First-principles data

At the DFT (PBE) level, tetragonal C2HfNb (space group P4/mmm) (using the TaNbC2 cell parameters) shows a (ρλ)_avg over directions of 9.710 10⁻¹⁶ Ω m², a basal-plane ρλ of 10.26 10⁻¹⁶ Ω m², a ρλ product along [001] of 8.773 10⁻¹⁶ Ω m², a VRH Poisson's ratio of 0.223, a polycrystalline longitudinal sound velocity of 7.713 km/s and a polycrystalline shear wave velocity of 4.607 km/s. At the DFT (PBEsol) level, tetragonal FePd3 (space group P4/mmm) (using the FeCo3 cell parameters) shows a (ρλ)_avg over directions of 4.663 10⁻¹⁶ Ω m², a basal-plane ρλ of 4.152 10⁻¹⁶ Ω m² and a ρλ product along [001] of 6.189 10⁻¹⁶ Ω m². At the DFT (PBE) level, hexagonal MnSb (remark: not the ground state) shows a (ρλ)_avg over directions of 10.31 10⁻¹⁶ Ω m², a basal-plane ρλ of 10.10 10⁻¹⁶ Ω m² and a ρλ product along [001] of 10.78 10⁻¹⁶ Ω m². At the PBE+D3(BJ) level, 2H-Se2V shows a (ρλ)_avg over directions of 43.68 10⁻¹⁶ Ω m², a basal-plane ρλ of 37.62 10⁻¹⁶ Ω m² and a ρλ product along [001] of 64.44 10⁻¹⁶ Ω m².